Within r2SCAN, Ba$_3$SrSn$_3$Si [Imm2] is found to have a density of 5.00 g/cm³, an energy above competing phases of 35 meV/atom, a cohesive energy of 3.53 eV/atom and a states at Fermi level of 0.25 per eV per atom.

Within r2SCAN+rVV10, CsYTe$_2$ [R3m] is found to have a density of 5.08 g/cm³, an energy above competing phases of 12 meV/atom and a cohesive energy of 4.19 eV/atom.

Heusler LuPd$_2$Pb [Fm$\bar{3}$m] was studied in r2SCAN, where its density equals 12.72 g/cm³, its energy above competing phases equals 13 meV/atom, its cohesive energy equals 4.54 eV/atom and its states at Fermi level equals 0.42 per eV per atom.

Within r2SCAN+rVV10, In4N2S3 [C2/m] is found to have a density of 5.64 g/cm³, an energy above competing phases of 154 meV/atom and a cohesive energy of 3.62 eV/atom.

rubidium beryllium borate fluoride [R32] was studied in r2SCAN, where its density equals 2.96 g/cm³, its energy above competing phases equals -31 meV/atom and its cohesive energy equals 5.80 eV/atom.

In experiments on ZnSiP2 (I-42d), the density is 3.39 g/cm³ (X-ray). Within r2SCAN, chalcopyrite ZnSiP2 [I-42d] is found to have a density of 3.41 g/cm³, an energy above competing phases of -156 meV/atom and a cohesive energy of 3.63 eV/atom.

Within r2SCAN, ZrTcCoZn [F$\bar{4}$3m] is found to have a density of 8.76 g/cm³, an energy above competing phases of 334 meV/atom, a cohesive energy of 4.51 eV/atom and a states at Fermi level of 0.89 per eV per atom.

Na$_3$Ag$_3$Sb$_2$ [R$\bar{3}$m] was studied in r2SCAN+rVV10, where its density equals 5.22 g/cm³, its energy above competing phases equals 19 meV/atom and its cohesive energy equals 2.61 eV/atom.

Na2NiRuAs2 [P-4m2] was studied in r2SCAN, where its density equals 5.38 g/cm³, its cohesive energy equals 3.57 eV/atom and its states at Fermi level equals 0.557 per eV per atom.

Within r2SCAN, Mo2Os [Cmcm] is found to have a density of 13.85 g/cm³, a cohesive energy of 6.24 eV/atom and a states at Fermi level of 1.091 per eV per atom.

Within r2SCAN, NaNb$_4$O$_6$ [P4/mmm] is found to have a density of 5.83 g/cm³, an energy above competing phases of 56 meV/atom, a cohesive energy of 6.42 eV/atom and a states at Fermi level of 0.26 per eV per atom.

Measurements on NaAlO2 (R-3m) find a density of 3.61 g/cm³ (α-NaFeO2 type, high-pressure form, synthesised at 110 kbar and 900 C). Within r2SCAN+rVV10, alpha-sodium aluminum dioxide is found to have a density of 3.65 g/cm³, an energy above competing phases of 5 meV/atom and a cohesive energy of 5.48 eV/atom.

YSiB [P-6m2] was studied in r2SCAN, where its density equals 4.69 g/cm³, its energy above competing phases equals 26 meV/atom, its cohesive energy equals 5.71 eV/atom and its states at Fermi level equals 0.16 per eV per atom.

GaSi$_3$P [Cc] was studied in r2SCAN, where its density equals 3.06 g/cm³, its energy above competing phases equals 102 meV/atom and its cohesive energy equals 4.15 eV/atom.

IrBe$_2$Al [Fm$\bar{3}$m] was studied in PBE, where its density equals 8.86 g/cm³, its energy above competing phases equals 197 meV/atom, its cohesive energy equals 4.94 eV/atom and its states at Fermi level equals 0.35 per eV per atom.

SiNBr [Pca2$_1$] was studied in r2SCAN+rVV10, where its density equals 3.60 g/cm³, its energy above competing phases equals 6 meV/atom and its cohesive energy equals 4.85 eV/atom.

Sr$_2$CuZnSi$_2$ [P$\bar{6}$m2] was studied in PBEsol, where its density equals 4.42 g/cm³ and its states at Fermi level equals 0.26 per eV per atom.

KAl$_2$As$_2$ [R$\bar{3}$m] was studied in r2SCAN+rVV10, where its density equals 3.17 g/cm³, its energy above competing phases equals 120 meV/atom, its cohesive energy equals 3.41 eV/atom and its states at Fermi level equals 0.22 per eV per atom.

double perovskite K$_2$LiScF$_6$ was studied in r2SCAN, where its density equals 3.03 g/cm³, its energy above competing phases equals -19 meV/atom and its cohesive energy equals 4.87 eV/atom.

Within r2SCAN, Ni$_4$Be$_3$Si [Im$\bar{3}$m] is found to have a density of 6.47 g/cm³, an energy above competing phases of 10 meV/atom, a cohesive energy of 4.82 eV/atom and a states at Fermi level of 0.56 per eV per atom.

Experimentally, Ge3N4 (Fd-3m) has a density of 6.57 g/cm³ (γ, spinel). Within r2SCAN, cubic spinel trigermanium tetranitride is found to have a density of 6.56 g/cm³, an energy above competing phases of 108 meV/atom and a cohesive energy of 4.46 eV/atom.

In experiments on Li4RhH4 (I4/m), the density is 2.707 g/cm³ (tetragonal, single crystal, single-crystal X-ray diffraction). Li$_4$RhH$_4$ [I4/m] was studied in r2SCAN, where its density equals 2.81 g/cm³, its energy above competing phases equals -16 meV/atom, its cohesive energy equals 2.80 eV/atom and its states at Fermi level equals 0.12 per eV per atom.

Within r2SCAN+rVV10, BaMnAsF [P4/nmm] is found to have a density of 5.54 g/cm³, an energy above competing phases of -38 meV/atom and a cohesive energy of 4.65 eV/atom.

Sr$_2$TaSbO$_6$ [R$\bar{3}$] was studied in r2SCAN, where its density equals 6.64 g/cm³ and its cohesive energy equals 5.83 eV/atom.